DFT results

Calculations on EuIO (P4/nmm, #129) with r2SCAN+rVV10 yield an elastic constant C11 of 101 GPa, an elastic constant C12 of 41.7 GPa, an elastic constant C13 of 15.2 GPa, an elastic constant C33 of 26.5 GPa, an elastic constant C44 of 12.1 GPa and an elastic constant C66 of 36.7 GPa.